Crystal; Space group; experiment; Theory; Result
vanadium tetrafluoride; I4/mmm; -; derived from the RPA on the spins' coupling (on r2SCAN+U's orbitals); RPA stabilization energy of the lowest antiferro- or ferrimagnetic order over FM 24 meV per magnetic atom
gallium carbide (Ga8C); C2/m; -; DFT (r2SCAN); volume per atom 18.4 Å3/atom
HfInPSe6; P6322; -; r2SCAN+rVV10; magnetization M 0.00 μ_B/atom
LaMnNiSi2; P4/nmm; -; DFT (r2SCAN); E_f -0.72 eV atom⁻¹
Pb2PoS; P63/mmc; -; r2SCAN+rVV10; "mass per unit volume 8.69 g cm⁻³; decomposition energy (negative if stable) 92 meV per atom; energy of cohesion 3.34 eV atom⁻¹"
Hf-Nb-Mn-Fe compound HfNbMn3Fe; P63mc; -; DFT (r2SCAN); volume per atom 14.3 Å3/atom
platinum germanide (Pt4Ge); P4/mbm; -; DFT (r2SCAN); E_f -0.23 eV atom⁻¹
iron(III) fluoride; Pnma; FeF3 (hexagonal): density 3.52 g/cm³; r2SCAN+U; "mass per unit volume 4.38 g cm⁻³; decomposition energy (negative if stable) 126 meV per atom"